First-principles data

With GGA-PBEsol, we obtain for the band of the Si-O stretch of OH bonded to Si (the lower in wavenumber of 2 such; one mode per cell) at the reacting site after the step O-Ru(EtCp)* + N2H4 → O-Ru(NHNH2)* + EtCpH (earlier: Ru(EtCp)(dmpd) binds at O-H and loses dmpd as Hdmpd; dmpd = 2,4-dimethylpentadienyl) on α-cristobalite SiO₂(101) with a single-silanol density of 4.9 nm⁻² (supercell cross-section 1.6 nm²) (remark: not checked against measurements; the product may have lower forms) an IR band intensity per simulation cell (electric field along the surface normal) of 33 km/mol. With GGA-PBEsol, we obtain for the band of the antisymmetric deformation of CH3 bonded to Sn (6 modes per cell) at the reacting site before the step O-SnMe3* + H2O → O-SnMe2(OH)* + CH4 (earlier: SnMe4 binds at O-H and loses Me as CH4) on amorphous InGaZnO₄ surface with 6.9 OH groups per nm² (supercell cross-section 1.2 nm²) (remark: not checked against measurements; one small patch, and a learned potential made the glass; rough, from few k-points) an IR intensity per cell summed over both in-plane directions of 21 km/mol. Calculations on the band of the C-C stretch of CH bonded to two C and Ru (one mode per cell) at the reacting site after the step O-H* + RuCp2 → O-Ru(C5H5)* + CpH on hydroxylated α-Al₂O₃(0001) slab bearing 15.3 bridging OH per square nanometer of surface (supercell cross-section 1.4 nm²) with r²SCAN+rVV10 (remark: not checked against measurements; the product may have lower forms) yield an IR band intensity per simulation cell (electric field along the surface normal) of 11 km/mol. Calculations on the band of the symmetric Rh-N stretch of NH2 bonded to two Rh (2 modes per cell) at the reacting site after the step N2H4 → NH2* + NH2* (N2H4 dissociates at its N-N bond) on adsorbate-free Rh(111) (supercell cross-section 1.0 nm²) with r²SCAN+rVV10 (remark: not checked against measurements; the product may have lower forms) yield an IR band intensity per simulation cell (electric field along the surface normal) of 0.7 km/mol. Calculations on the band of the antisymmetric Hf-O stretch of O bonded to two Hf and Mo (mixed with the antisymmetric Mo-O stretch of O bonded to two Hf and Mo; the higher in wavenumber of 2 such; one mode per cell) at the reacting site after the step O-H* + O-MoO2Cl* → (O)2MoO2* + HCl (earlier: MoO2Cl2 binds at O-H and loses Cl as HCl) on OH-terminated monoclinic HfO₂(001) (7.6 bridging OH nm⁻²) (supercell cross-section 1.1 nm²) with r²SCAN+rVV10 (remark: not checked against measurements; the product may have lower forms) yield an IR band intensity per simulation cell (electric field along the surface normal) of 6.0 km/mol. Calculations on the band of the scissor of NH2 bonded to Hf (mixed with the scissor of NH2 bonded to Hf and Si; 3 modes per cell) at the reacting site before the step N-H* + N-Hf(NH2)3* → (N)2Hf(NH2)2* + NH3 (earlier: HfCl4 binds at N-H and loses Cl as HCl, then NH3 replaces the grafted group's Cl with NH2, releasing HCl (three times)) on (0001) face of beta-Si₃N₄ carrying 6.0 NH₂ sites and 6.0 NH sites per nm² (supercell cross-section 1.5 nm²) with r²SCAN+rVV10 (remark: not checked against measurements) yield an IR band intensity per simulation cell (electric field along the surface normal) of 39 km/mol. Calculations on the band of the bend of SiH bonded to three Ru (mixed with the antisymmetric stretch of H bonded to Ru and Si; the 2nd highest in wavenumber of 3 such; one mode per cell) at the reacting site before the step Cl* + SiH3* → SiH3Cl (earlier: SiH3Cl dissociates at its bond to Cl) on adsorbate-free Ru(0001) (supercell cross-section 1.0 nm²) with r²SCAN+rVV10 (remark: not checked against measurements) yield an IR band intensity per simulation cell (electric field along the surface normal) of 0.9 km/mol. With r²SCAN+rVV10, we obtain for the band of the bend of SiH bonded to three Si (4 modes per cell) at the reacting site after the step Si-H* + Hf(NEt2)4 → Si-Hf(NEt2)3* + HNEt2 on (2×1)-reconstructed Si(100) surface with each dimer atom capped by a single H (supercell cross-section 1.2 nm²) (remark: not checked against measurements; the product may have lower forms) an IR band intensity per simulation cell (electric field along the surface normal) of 0.7 km/mol. With GGA-PBEsol, we obtain for the band of the symmetric Ru-C stretch of CH bonded to two C and Ru (mixed with the symmetric Mo-Ru stretch of Ru bonded to five C and four Mo; one mode per cell) at the reacting site after the step RuCp2 → Ru(C5H5)* + C5H5* on adsorbate-free Mo(110) (supercell cross-section 1.1 nm²) (remark: not checked against measurements; the product may have lower forms) an IR band intensity per simulation cell (electric field along the surface normal) of 0.0 km/mol. Calculations on the band of the bend of CH bonded to two C and W (the lower in wavenumber of 2 such; 2 modes per cell) at the reacting site after the step RuCp2 → Ru(C5H5)* + C5H5* on bare W(110) (1.1 nm² cell) with r²SCAN+rVV10 (remark: not checked against measurements; the product may have lower forms) yield an IR band intensity per simulation cell (electric field along the surface normal) of 0.1 km/mol. Calculations on the band of the skeletal bend at N bonded to two C and two Cu (mixed with the antisymmetric Cu-N stretch of N bonded to two C and two Cu; the lower in wavenumber of 2 such; one mode per cell) at the reacting site after the step SiMe3(NMe2) → SiMe3* + NMe2* on adsorbate-free Cu(111) (supercell cross-section 0.9 nm²) with r²SCAN+rVV10 (remark: not checked against measurements; the product may have lower forms) yield an IR band intensity per simulation cell (electric field along the surface normal) of 0.0 km/mol. Calculations on the band of the Ge-Si stretch of Si bonded to three C and Ge (mixed with the skeletal bend at Si bonded to three C and Ge; one mode per cell) at the reacting site after the step Ge-H* + SiMe3(NMe2) → Ge-SiMe3* + HNMe2 on Ge(111) with each topmost Ge atom capped by a single H (supercell cross-section 1.2 nm²) with GGA-PBEsol (remark: not checked against measurements; the product may have lower forms) yield an IR band intensity per simulation cell (electric field along the surface normal) of 2.9 km/mol. With rev-vdW-DF2, we obtain for the band of the rock of CH3 bonded to N (mixed with the rock of CH3 bonded to C; the higher in wavenumber of 2 such; 3 modes per cell) at the reacting site after the step N-H* + Hf(NEtMe)4 → N-Hf(NEtMe)3* + HNEtMe on AlN(10-10), with one NH2 on each top Al and one H on each top N (0.9 nm² cell) (remark: not checked against measurements; the product may have lower forms) an IR band intensity per simulation cell (electric field along the surface normal) of 4.4 km/mol.